Computed values

We ran r²SCAN+rVV10 on one Cl2 molecule in organosilica glass (SiCOH) with equimolar CH3 and Si (model composition Si22C22O33H66) (at the transition state in the bottleneck of one simulation cell, centered 1.33 Å from the nearest atom of the unperturbed glass, shortest contact Cl···H 2.53 Å) (remark: the glass is a bond-switching model; for the intact gas, which may also react with the glass; a lower path may be missing) and found that its harmonic wavenumber of the guest with the glass held still (highest mode) is 530 cm-1, its harmonic wavenumber of the guest with the glass held still (2nd highest mode) is 180 cm-1, its harmonic wavenumber of the guest with the glass held still (3rd highest mode) is 120 cm-1, its harmonic wavenumber of the guest with the glass held still (4th highest mode) is 110 cm-1 and its harmonic wavenumber of the guest with the glass held still (5th highest mode) is 80 cm-1.

We ran r²SCAN+rVV10 on one triplet O2 molecule in a-TiSi2O6 (at one cell's bottleneck, in a ring of 2 Ti, 4 Si and 6 O atoms, centred 1.97 Å from the nearest atom of the undisturbed glass, closest contact O to O 2.52 Å, at the transition state) (remark: a learned potential made the glass; the search can miss sites where the gas takes an electron or reacts) and found that its harmonic wavenumber of the guest with the glass held still (highest mode) is 1610 cm-1, its harmonic wavenumber of the guest with the glass held still (2nd highest mode) is 270 cm-1, its harmonic wavenumber of the guest with the glass held still (3rd highest mode) is 260 cm-1, its harmonic wavenumber of the guest with the glass held still (4th highest mode) is 180 cm-1 and its harmonic wavenumber of the guest with the glass held still (5th highest mode) is 160 cm-1.

When one Ar atom in a-Ta3N5 (at one cell's bottleneck, in a ring of 5 Ta and 5 N atoms, centred 0.77 Å from the nearest atom of the undisturbed glass, closest contact Ar to N 2.65 Å, at the transition state) is calculated with r²SCAN+rVV10 (remark: a learned potential made the glass; bonds of the glass change; a lower path may be missing), the harmonic wavenumber of the guest with the glass held still (highest mode) is 270 cm-1 and the harmonic wavenumber of the guest with the glass held still (2nd highest mode) is 250 cm-1.

When one Kr atom in a-Ta2O5 (at rest in the deepest energy well of a single cell, centered 3.22 Å from the closest atom of the undisturbed matrix, with a closest contact of 3.25 Å between Kr and O) is calculated with r²SCAN+rVV10 (remark: a learned potential made the glass), the harmonic wavenumber of the guest with the glass held still (highest mode) is 80 cm-1, the harmonic wavenumber of the guest with the glass held still (2nd highest mode) is 60 cm-1 and the harmonic wavenumber of the guest with the glass held still (3rd highest mode) is 50 cm-1.